DFT results

Task: estimate the DFT-HSE06 result for RbMgSb [P-6m2].
Answer: calculated minimum direct energy gap 1.44 eV

Q: What does DFT-PBE give for GaCl [Fm-3m]?
A: The calculated minimum direct energy gap is 1.79 eV.